Task: estimate the LAK with a full core hole on r2SCAN geometries result for an O atom (neighbours Ga at 1.82 Å (which has 4 O), Zn at 1.98 Å (4 O), In at 2.06 Å (4 O)) in In-Ga-Zn oxide (amorphous, 1:3:6 metal atomic ratio) (undefected host, quenched structure no. 7, broadening width 1 eV, energies corrected to reproduce the experimental peak in ZnO) (remark: such values missed their lab check; a learned potential made the glass).
Answer: leading-edge position of the O K-edge XAS at σ$_{abs}$ = 0.25 Mb 531.98 eV, normalized first moment of the O K-edge XAS spectrum over 528–548 eV 538.37 eV, position of the 1st of 3 absorption peaks at the O K edge 534.0 eV, absorption peak position E$_{peak}$ at the O K edge (peak 2 of 3) 535.8 eV and O K-edge XANES peak position (peak 3 of 3) 538.3 eV

Task: estimate the r2SCAN with a full core hole result for an O atom (of a hydroxyl; neighbours Ga at 1.91 Å (which has 5 O), Zn at 2.07 Å (5 O); H at 0.971 Å; 0.97 Å from the defect) at interstitial H (charge +1; as a hydroxyl; nearest metals Ga at 2.3 Å, Ga at 2.4 Å, Zn at 2.5 Å, Zn at 2.9 Å and Ga at 3.1 Å) in amorphous In-Ga-Zn oxide (In:Ga:Zn = 1:3:2) (1 eV broadening, energy scale calibrated to ZnO's measured peak) (remark: such values missed their lab check; a learned potential made the glass; includes a lasting rearrangement of the glass).
Answer: leading-edge position of the O K-edge XAS at σ$_{abs}$ = 0.25 Mb 533.72 eV, normalized first moment of the O K-edge XAS spectrum over 528–548 eV 539.39 eV, position of the 1st of 3 absorption peaks at the O K edge 536.1 eV, absorption peak position E$_{peak}$ at the O K edge (peak 2 of 3) 540.1 eV and O K-edge XANES peak position (peak 3 of 3) 542.0 eV

Q: What does LAK with a full core hole on r2SCAN geometries give for an O atom (neighbours Zn at 2.03 Å (which has 4 O), In at 2.14 Å (5 O), In at 2.25 Å (6 O), In at 2.29 Å (6 O); 2.67 Å from the defect) at an O vacancy (charge 0; the missing O was bonded to 3 In and 1 Zn; nearest metals In at 1.7 Å, In at 2.2 Å, Zn at 2.3 Å, In at 2.7 Å and Zn at 3.4 Å) in amorphous In-Zn oxide (In:Zn = 2:1) (1 eV broadening, energy scale calibrated to ZnO's measured peak) (remark: such values missed their lab check; a learned potential made the glass; it may ionize in a larger cell)?
A: The leading-edge position of the O K-edge XAS at σ$_{abs}$ = 0.25 Mb is 531.62 eV, the normalized first moment of the O K-edge XAS spectrum over 528–548 eV is 538.03 eV, the position of the 1st of 2 absorption peaks at the O K edge is 533.3 eV and the absorption peak position E$_{peak}$ at the O K edge (peak 2 of 2) is 537.7 eV.

Q: What does LAK with a full core hole on r2SCAN geometries give for an O atom (of a hydroxyl; neighbours Zn at 2.01 Å (which has 4 O), Ga at 2.15 Å (5 O), In at 2.30 Å (5 O); H at 0.993 Å; 0.99 Å from the defect) at interstitial H (charge +1; as a hydroxyl; nearest metals Zn at 2.5 Å, Ga at 2.6 Å, Zn at 2.6 Å, In at 2.6 Å and In at 2.8 Å) in amorphous InGaZnO4 of low density (4.75 g/cm³) (1 eV broadening, energy scale calibrated to ZnO's measured peak) (remark: such values missed their lab check; a learned potential made the glass)?
A: The leading-edge position of the O K-edge XAS at σ$_{abs}$ = 0.25 Mb is 533.67 eV, the normalized first moment of the O K-edge XAS spectrum over 528–548 eV is 539.29 eV, the position of the 1st of 2 absorption peaks at the O K edge is 535.1 eV and the absorption peak position E$_{peak}$ at the O K edge (peak 2 of 2) is 537.9 eV.

Q: What does r2SCAN with half a core hole give for an O atom (of a hydroxyl; neighbours Ga at 1.93 Å (which has 4 O), Ga at 2.03 Å (5 O), In at 2.46 Å (6 O); H at 0.997 Å; 1.0 Å from the defect) at interstitial H (charge +1; as a hydroxyl; nearest metals Ga at 2.5 Å, In at 2.6 Å, Ga at 2.6 Å, Ga at 2.7 Å and In at 2.8 Å) in amorphous In-Ga-O with In:Ga = 1:5 (spectrum broadened by 1 eV, photon energies calibrated using the experimental ZnO peak) (remark: such values missed their lab check; a learned potential made the glass)?
A: The leading-edge position of the O K-edge XAS at σ$_{abs}$ = 0.25 Mb is 534.33 eV, the normalized first moment of the O K-edge XAS spectrum over 528–548 eV is 540.44 eV, the position of the 1st of 2 absorption peaks at the O K edge is 536.0 eV and the absorption peak position E$_{peak}$ at the O K edge (peak 2 of 2) is 540.4 eV.

Q: What does LAK with a full core hole on r2SCAN geometries give for an O atom (neighbours Ga at 1.81 Å (which has 4 O), Zn at 2.04 Å (5 O), In at 2.11 Å (6 O)) in In-Ga-Zn oxide (amorphous, 1:2:1 metal atomic ratio) (undefected host, quenched structure no. 7, broadening width 1 eV, energies corrected to reproduce the experimental peak in ZnO) (remark: such values missed their lab check; a learned potential made the glass)?
A: The leading-edge position of the O K-edge XAS at σ$_{abs}$ = 0.25 Mb is 531.65 eV, the normalized first moment of the O K-edge XAS spectrum over 528–548 eV is 538.09 eV, the position of the 1st of 4 absorption peaks at the O K edge is 533.9 eV, the absorption peak position E$_{peak}$ at the O K edge (peak 2 of 4) is 536.1 eV, the O K-edge XANES peak position (peak 3 of 4) is 538.4 eV and the O K-edge XAS peak position (4th of 4 peaks) is 540.8 eV.

Task: estimate the r2SCAN with a full core hole result for an O atom (neighbours Ga at 1.79 Å (which has 4 O), Ga at 1.83 Å (4 O), In at 2.08 Å (5 O)) in amorphous In-Ga-O with In:Ga = 1:2 (undefected host, quenched structure no. 7, broadening width 1 eV, energies corrected to reproduce the experimental peak in ZnO) (remark: such values missed their lab check; a learned potential made the glass).
Answer: leading-edge position of the O K-edge XAS at σ$_{abs}$ = 0.25 Mb 532.97 eV, normalized first moment of the O K-edge XAS spectrum over 528–548 eV 539.03 eV, position of the 1st of 3 absorption peaks at the O K edge 535.1 eV, absorption peak position E$_{peak}$ at the O K edge (peak 2 of 3) 537.4 eV and O K-edge XANES peak position (peak 3 of 3) 545.1 eV

Q: What does r2SCAN with a full core hole give for an O atom (neighbours Zn at 1.89 Å (which has 4 O), Zn at 2.02 Å (4 O), Zn at 2.07 Å (4 O), Zn at 2.16 Å (4 O)) in amorphous Ga-Zn-O with Ga:Zn = 1:2 (quenched structure 7 without defects, reorganized into a lower-energy form, spectrum broadened by 1 eV, energy scale aligned using the measured ZnO peak) (remark: such values missed their lab check; a learned potential made the glass)?
A: The leading-edge position of the O K-edge XAS at σ$_{abs}$ = 0.25 Mb is 531.58 eV, the normalized first moment of the O K-edge XAS spectrum over 528–548 eV is 538.42 eV, the position of the 1st of 4 absorption peaks at the O K edge is 533.9 eV, the absorption peak position E$_{peak}$ at the O K edge (peak 2 of 4) is 536.7 eV, the O K-edge XANES peak position (peak 3 of 4) is 541.7 eV and the O K-edge XAS peak position (4th of 4 peaks) is 545.4 eV.

Q: What does r2SCAN with half a core hole give for the mean spectrum of 8 random O atoms in amorphous In-Ga-Zn oxide (In:Ga:Zn = 1:1:2) (defect-free, quenched sample 5, 1 eV broadening, energy scale calibrated to ZnO's measured peak) (remark: such values missed their lab check; a learned potential made the glass)?
A: The leading-edge position of the O K-edge XAS at σ$_{abs}$ = 0.25 Mb is 532.20 eV, the normalized first moment of the O K-edge XAS spectrum over 528–548 eV is 538.83 eV and the O K-edge NEXAFS peak energy (sole peak) is 537.3 eV.

Task: estimate the r2SCAN with a full core hole result for an O atom (neighbours Ga at 1.87 Å (which has 4 O), Ga at 1.88 Å (4 O), In at 2.15 Å (5 O); 1.97 Å from the defect) at an O vacancy (charge 0; the missing O was bonded to 3 In and 1 Ga; nearest metals In at 1.7 Å, In at 2.0 Å, Ga at 2.2 Å, In at 2.7 Å and Ga at 3.3 Å) in amorphous In-Ga-O with In:Ga = 2:1 (spectrum broadened by 1 eV, photon energies calibrated using the experimental ZnO peak) (remark: such values missed their lab check; a learned potential made the glass; includes a lasting rearrangement of the glass).
Answer: leading-edge position of the O K-edge XAS at σ$_{abs}$ = 0.25 Mb 532.47 eV, normalized first moment of the O K-edge XAS spectrum over 528–548 eV 538.79 eV, position of the 1st of 2 absorption peaks at the O K edge 534.6 eV and absorption peak position E$_{peak}$ at the O K edge (peak 2 of 2) 540.5 eV

Task: estimate the r2SCAN with half a core hole result for an O atom (neighbours In at 2.06 Å (which has 5 O), In at 2.16 Å (5 O), In at 2.32 Å (6 O); 2.36 Å from the defect) at an O vacancy (charge +2; the missing O was bonded to 4 In; nearest metals In at 2.1 Å, In at 2.2 Å, In at 2.4 Å, In at 2.8 Å and In at 3.6 Å) in amorphous In-Zn-O with In:Zn = 5:1 (spectrum broadened by 1 eV, photon energies calibrated using the experimental ZnO peak) (remark: such values missed their lab check; a learned potential made the glass).
Answer: leading-edge position of the O K-edge XAS at σ$_{abs}$ = 0.25 Mb 529.89 eV, normalized first moment of the O K-edge XAS spectrum over 528–548 eV 537.99 eV, position of the 1st of 4 absorption peaks at the O K edge 533.4 eV, absorption peak position E$_{peak}$ at the O K edge (peak 2 of 4) 536.3 eV, O K-edge XANES peak position (peak 3 of 4) 541.5 eV and O K-edge XAS peak position (4th of 4 peaks) 546.7 eV

Task: estimate the LAK with a full core hole on r2SCAN geometries result for an O atom (neighbours Zn at 1.99 Å (which has 4 O), In at 2.09 Å (6 O), In at 2.11 Å (5 O), In at 2.43 Å (6 O)) in amorphous In-Zn-O with In:Zn = 1:2 (undefected host, quenched structure no. 7, broadening width 1 eV, energies corrected to reproduce the experimental peak in ZnO) (remark: such values missed their lab check; a learned potential made the glass).
Answer: leading-edge position of the O K-edge XAS at σ$_{abs}$ = 0.25 Mb 531.42 eV, normalized first moment of the O K-edge XAS spectrum over 528–548 eV 538.56 eV, position of the 1st of 3 absorption peaks at the O K edge 534.4 eV, absorption peak position E$_{peak}$ at the O K edge (peak 2 of 3) 538.0 eV and O K-edge XANES peak position (peak 3 of 3) 545.2 eV

Q: What does r2SCAN with a full core hole give for an O atom (neighbours Ga at 1.83 Å (which has 4 O), Zn at 1.95 Å (4 O), In at 2.08 Å (6 O); 1.52 Å from the defect) at an O vacancy (charge +2; the missing O was bonded to 2 In and 1 Ga; nearest metals Ga at 2.2 Å, In at 2.3 Å, In at 2.4 Å, Zn at 3.0 Å and In at 3.0 Å) in amorphous In-Ga-Zn oxide (In:Ga:Zn = 4:1:1) (1 eV broadening, energy scale calibrated to ZnO's measured peak) (remark: such values missed their lab check; a learned potential made the glass; includes a lasting rearrangement of the glass)?
A: The leading-edge position of the O K-edge XAS at σ$_{abs}$ = 0.25 Mb is 532.19 eV, the normalized first moment of the O K-edge XAS spectrum over 528–548 eV is 538.76 eV, the position of the 1st of 4 absorption peaks at the O K edge is 534.3 eV, the absorption peak position E$_{peak}$ at the O K edge (peak 2 of 4) is 536.1 eV, the O K-edge XANES peak position (peak 3 of 4) is 541.5 eV and the O K-edge XAS peak position (4th of 4 peaks) is 546.6 eV.

Q: What does r2SCAN with a full core hole give for an O atom (neighbours Ga at 1.86 Å (which has 5 O), Ga at 1.86 Å (4 O), Ga at 1.89 Å (5 O)) in amorphous Ga$_2$O$_3$ (undefected host, quenched structure no. 8, broadening width 1 eV, energies corrected to reproduce the experimental peak in ZnO) (remark: such values missed their lab check; a learned potential made the glass)?
A: The leading-edge position of the O K-edge XAS at σ$_{abs}$ = 0.25 Mb is 532.98 eV, the normalized first moment of the O K-edge XAS spectrum over 528–548 eV is 539.15 eV, the position of the 1st of 3 absorption peaks at the O K edge is 534.5 eV, the absorption peak position E$_{peak}$ at the O K edge (peak 2 of 3) is 537.4 eV and the O K-edge XANES peak position (peak 3 of 3) is 539.9 eV.

Task: estimate the r2SCAN with a full core hole result for an O atom (neighbours Ga at 1.86 Å (which has 4 O), Ga at 1.86 Å (4 O), Ga at 1.97 Å (4 O); 2.4 Å from the defect) at an O vacancy (charge 0; the missing O was bonded to 3 Ga; nearest metals Ga at 1.4 Å, Ga at 1.6 Å, Ga at 2.0 Å, Ga at 2.8 Å and Zn at 3.1 Å) in amorphous Ga-Zn-O with Ga:Zn = 5:1 (spectrum broadened by 1 eV, photon energies calibrated using the experimental ZnO peak) (remark: such values missed their lab check; a learned potential made the glass).
Answer: leading-edge position of the O K-edge XAS at σ$_{abs}$ = 0.25 Mb 532.58 eV, normalized first moment of the O K-edge XAS spectrum over 528–548 eV 538.70 eV, position of the 1st of 2 absorption peaks at the O K edge 534.3 eV and absorption peak position E$_{peak}$ at the O K edge (peak 2 of 2) 536.9 eV

Q: What does LAK with a full core hole on r2SCAN geometries give for an O atom (neighbours Ga at 1.83 Å (which has 4 O), In at 2.05 Å (5 O), In at 2.14 Å (6 O)) in In-Ga-Zn oxide (amorphous, 3:2:1 metal atomic ratio) (undefected host, quenched structure no. 1, broadening width 1 eV, energies corrected to reproduce the experimental peak in ZnO) (remark: such values missed their lab check; a learned potential made the glass)?
A: The leading-edge position of the O K-edge XAS at σ$_{abs}$ = 0.25 Mb is 531.83 eV, the normalized first moment of the O K-edge XAS spectrum over 528–548 eV is 538.32 eV, the position of the 1st of 3 absorption peaks at the O K edge is 534.5 eV, the absorption peak position E$_{peak}$ at the O K edge (peak 2 of 3) is 536.3 eV and the O K-edge XANES peak position (peak 3 of 3) is 541.9 eV.

Q: What does r2SCAN with half a core hole give for an O atom (neighbours Ga at 1.88 Å (which has 4 O), Zn at 2.00 Å (4 O), In at 2.14 Å (5 O), In at 2.38 Å (6 O)) in In-Ga-Zn oxide (amorphous, 2:1:3 metal atomic ratio) (undefected host, quenched structure no. 7, broadening width 1 eV, energies corrected to reproduce the experimental peak in ZnO) (remark: such values missed their lab check; a learned potential made the glass)?
A: The leading-edge position of the O K-edge XAS at σ$_{abs}$ = 0.25 Mb is 532.06 eV, the normalized first moment of the O K-edge XAS spectrum over 528–548 eV is 538.58 eV and the O K-edge NEXAFS peak energy (sole peak) is 537.3 eV.

Task: estimate the r2SCAN with half a core hole result for an O atom (of a hydroxyl; neighbours In at 2.07 Å (which has 6 O), In at 2.17 Å (5 O); H at 0.979 Å; 0.98 Å from the defect) at interstitial H (charge +1; as a hydroxyl; nearest metals In at 2.5 Å, In at 2.5 Å, In at 2.7 Å, Zn at 3.0 Å and In at 3.3 Å) in In-Ga-Zn oxide (amorphous, 2:1:2 metal atomic ratio) (spectrum broadened by 1 eV, photon energies calibrated using the experimental ZnO peak) (remark: such values missed their lab check; a learned potential made the glass).
Answer: leading-edge position of the O K-edge XAS at σ$_{abs}$ = 0.25 Mb 533.10 eV, normalized first moment of the O K-edge XAS spectrum over 528–548 eV 539.78 eV, position of the 1st of 3 absorption peaks at the O K edge 534.4 eV, absorption peak position E$_{peak}$ at the O K edge (peak 2 of 3) 537.4 eV and O K-edge XANES peak position (peak 3 of 3) 540.1 eV

Task: estimate the r2SCAN with a full core hole result for an O atom (of a hydroxyl; neighbours Ga at 1.93 Å (which has 5 O), Zn at 2.02 Å (5 O), Zn at 2.14 Å (4 O); H at 0.983 Å; 0.98 Å from the defect) at interstitial H (charge +1; as a hydroxyl; nearest metals Zn at 2.3 Å, Ga at 2.6 Å, Ga at 2.6 Å, Zn at 2.6 Å and Zn at 2.7 Å) in amorphous Ga-Zn oxide (Ga:Zn = 1:1) (1 eV broadening, energy scale calibrated to ZnO's measured peak) (remark: such values missed their lab check; a learned potential made the glass).
Answer: leading-edge position of the O K-edge XAS at σ$_{abs}$ = 0.25 Mb 534.07 eV, normalized first moment of the O K-edge XAS spectrum over 528–548 eV 539.93 eV, position of the 1st of 2 absorption peaks at the O K edge 536.6 eV and absorption peak position E$_{peak}$ at the O K edge (peak 2 of 2) 539.7 eV

Task: estimate the r2SCAN with a full core hole result for an O atom (neighbours Zn at 1.98 Å (which has 4 O), In at 2.10 Å (5 O), In at 2.26 Å (5 O), In at 2.28 Å (5 O)) in In-Ga-Zn oxide (amorphous, 5:1:3 metal atomic ratio) (undefected host, quenched structure no. 5, broadening width 1 eV, energies corrected to reproduce the experimental peak in ZnO) (remark: such values missed their lab check; a learned potential made the glass).
Answer: leading-edge position of the O K-edge XAS at σ$_{abs}$ = 0.25 Mb 531.61 eV, normalized first moment of the O K-edge XAS spectrum over 528–548 eV 538.32 eV, position of the 1st of 2 absorption peaks at the O K edge 533.6 eV and absorption peak position E$_{peak}$ at the O K edge (peak 2 of 2) 539.1 eV

Task: estimate the LAK with a full core hole on r2SCAN geometries result for an O atom (neighbours Ga at 1.82 Å (which has 4 O), In at 2.09 Å (6 O), In at 2.09 Å (5 O)) in In-Ga-Zn oxide (amorphous, 3:1:1 metal atomic ratio) (undefected host, quenched structure no. 7, broadening width 1 eV, energies corrected to reproduce the experimental peak in ZnO) (remark: such values missed their lab check; a learned potential made the glass).
Answer: leading-edge position of the O K-edge XAS at σ$_{abs}$ = 0.25 Mb 532.05 eV, normalized first moment of the O K-edge XAS spectrum over 528–548 eV 538.52 eV, position of the 1st of 2 absorption peaks at the O K edge 533.8 eV and absorption peak position E$_{peak}$ at the O K edge (peak 2 of 2) 538.6 eV

Task: estimate the LAK with a full core hole on r2SCAN geometries result for an O atom (neighbours Ga at 2.09 Å (which has 5 O), In at 2.13 Å (5 O), In at 2.25 Å (5 O), In at 2.51 Å (6 O)) in amorphous In-Ga-O with In:Ga = 1:1 (undefected host, quenched structure no. 8, broadening width 1 eV, energies corrected to reproduce the experimental peak in ZnO) (remark: such values missed their lab check; a learned potential made the glass).
Answer: leading-edge position of the O K-edge XAS at σ$_{abs}$ = 0.25 Mb 531.22 eV, normalized first moment of the O K-edge XAS spectrum over 528–548 eV 538.05 eV, position of the 1st of 2 absorption peaks at the O K edge 534.0 eV and absorption peak position E$_{peak}$ at the O K edge (peak 2 of 2) 537.5 eV

Task: estimate the LAK with a full core hole on r2SCAN geometries result for an O atom (neighbours Zn at 1.95 Å (which has 4 O), Zn at 1.97 Å (4 O), Zn at 1.98 Å (4 O), Zn at 1.99 Å (4 O)) in amorphous Ga-Zn-O with Ga:Zn = 1:5 (undefected host, quenched structure no. 4, broadening width 1 eV, energies corrected to reproduce the experimental peak in ZnO) (remark: such values missed their lab check; a learned potential made the glass).
Answer: leading-edge position of the O K-edge XAS at σ$_{abs}$ = 0.25 Mb 532.14 eV, normalized first moment of the O K-edge XAS spectrum over 528–548 eV 538.63 eV, position of the 1st of 4 absorption peaks at the O K edge 534.2 eV, absorption peak position E$_{peak}$ at the O K edge (peak 2 of 4) 535.7 eV, O K-edge XANES peak position (peak 3 of 4) 543.5 eV and O K-edge XAS peak position (4th of 4 peaks) 546.6 eV

Task: estimate the r2SCAN with a full core hole result for an O atom (of a hydroxyl; neighbours Zn at 2.04 Å (which has 4 O), Zn at 2.13 Å (4 O), Zn at 2.17 Å (5 O); H at 0.975 Å; 0.97 Å from the defect) at interstitial H (charge +1; as a hydroxyl; nearest metals Zn at 2.4 Å, Zn at 2.4 Å, Zn at 2.5 Å, Zn at 2.8 Å and Zn at 2.8 Å) in amorphous In-Zn-O with In:Zn = 1:5 (spectrum broadened by 1 eV, photon energies calibrated using the experimental ZnO peak) (remark: such values missed their lab check; a learned potential made the glass).
Answer: leading-edge position of the O K-edge XAS at σ$_{abs}$ = 0.25 Mb 533.38 eV, normalized first moment of the O K-edge XAS spectrum over 528–548 eV 539.10 eV, position of the 1st of 3 absorption peaks at the O K edge 536.1 eV, absorption peak position E$_{peak}$ at the O K edge (peak 2 of 3) 538.6 eV and O K-edge XANES peak position (peak 3 of 3) 542.3 eV

Task: estimate the LAK with a full core hole on r2SCAN geometries result for an O atom (of a hydroxyl; neighbours Ga at 1.90 Å (which has 4 O), Ga at 1.93 Å (4 O); H at 1.000 Å; 1.0 Å from the defect) at interstitial H (charge +1; as a hydroxyl; nearest metals Ga at 2.4 Å, Zn at 2.5 Å, Ga at 2.5 Å, Ga at 2.6 Å and Zn at 3.3 Å) in amorphous Ga-Zn-O with Ga:Zn = 2:1 (spectrum broadened by 1 eV, photon energies calibrated using the experimental ZnO peak) (remark: such values missed their lab check; a learned potential made the glass).
Answer: leading-edge position of the O K-edge XAS at σ$_{abs}$ = 0.25 Mb 534.24 eV, normalized first moment of the O K-edge XAS spectrum over 528–548 eV 539.78 eV, position of the 1st of 2 absorption peaks at the O K edge 535.9 eV and absorption peak position E$_{peak}$ at the O K edge (peak 2 of 2) 539.0 eV